Calculated properties

wurtzite MgO [P63mc], (10-10) surface, 14.3 Å film by SevenNet-l3i5 (machine-learned potential) -> E_surf 1.25 J m-2; vs measured: MgO (Fm-3m): mean surface energy 1 J/m² (298 K, in vacuum or inert gas)
YSc4N5 [#12] by PET-OMat-S (machine-learned potential) -> average volume per atom 12.2 Å^3/atom
Ti2NbMoAl12 [Pmmm], Ge substituting for Al (site 5 of 6), 1 in 24 by PBEsol -> energy of substitution -0.09 eV
ordered Mg0.5Zn0.5Se [#160], P_Se (next to 3 Mg and 1 Zn), 1/14 substitution by LDA (remark: doubtful: the moment doesn't fit the electron count, so bands are partly filled on this k-mesh) -> cell spin magnetic moment 0.854 Bohr magnetons, largest local spin magnetic moment μ_spin 0.184 Bohr magnetons
α-lithium metaaluminate [#166] by PBE0@PBE -> calculated lowest direct band-gap energy E_dir 9.144 eV
orthorhombic strontium fluoride(0 0 1) slab, 3.7 Å thick layer by LDA -> calculated lowest direct band-gap energy E_dir 7.572 eV
ordered Sn0.125Si0.375Ge0.5 [#24], neutral V_Ge (next to 2 Si and 2 Sn), 32-atom cell, chemical potentials of the pure elements by PBEsol (remark: doubtful) -> formation energy E_f 1.94 eV
HfPtSe4 [#12], two-dimensional crystal, 2-layer by PBE+D3(BJ) -> ionization potential (IP) 5.16 eV
SnGeSSe [Pm], In substituting for Ge (next to 3 S), 1 in 8 by PET-MAD-S 1.6 (machine-learned potential) (remark: doubtful: it includes the strain energy of another functional's geometry) -> energy of substitution -0.52 eV
Be4ReGa [#216], Zn_Ga, 1/4 substitution by PBEsol -> lattice parameter a 6.165 Å, average distance from the impurity site to the 16 nearest atoms 2.589 Å, per-atom volume change ΔV/V_0 -0.248 %
GaAl2N3, (010)-cut slab, thickness ≈ 14 Å, indexed as {110} in the underlying cubic cell, In substituted for the outermost Al by HSE06@PBE -> electron affinity 4.06 eV
TiAl2GaO6 [#146] by LDA (VWN) -> electronic density of states near the Fermi level (within about 0.4 eV) 0.358 states/eV per atom, spin polarization near the Fermi level 94.85 %, largest local spin magnetic moment μ_spin 0.755 Bohr magnetons